DFT results

Within r2SCAN meta-GGA, ThIrSi3 (space group I4mm) is found to have a states at the Fermi level of 0.35 per eV per atom. TiNb2Ga2 (space group P4/mbm) was studied in r2SCAN meta-GGA, where its states at the Fermi level equals 0.73 per eV per atom. Mg2B (space group R3m) was studied in r2SCAN meta-GGA, where its states at the Fermi level equals 0.30 per eV per atom. Ta3C2 (space group P-3m1) was studied in r2SCAN meta-GGA, where its states at the Fermi level equals 0.48 per eV per atom. Within r2SCAN meta-GGA, Sr6Pd3Au (space group P21/m) is found to have a states at the Fermi level of 0.47 per eV per atom. Within r2SCAN meta-GGA, ScHf3Zr2N6 (space group C2/m) is found to have a states at the Fermi level of 0.28 per eV per atom. Ti3IrN (space group Cmcm) was studied in r2SCAN meta-GGA, where its states at the Fermi level equals 0.36 per eV per atom. Ca3RhGa3 (space group C2/m) was studied in r2SCAN meta-GGA, where its states at the Fermi level equals 0.60 per eV per atom. Ca6Cu2N (space group P21/c) was studied in r2SCAN meta-GGA, where its states at the Fermi level equals 0.47 per eV per atom. Within r2SCAN meta-GGA, La2ScZn3Ga4 (space group P-4m2) is found to have a states at the Fermi level of 0.32 per eV per atom. Within r2SCAN meta-GGA, BaCu2Si (space group Pmmn) is found to have a states at the Fermi level of 0.28 per eV per atom. VMnPd2 (space group P4/mmm) was studied in r2SCAN meta-GGA, where its states at the Fermi level equals 0.69 per eV per atom.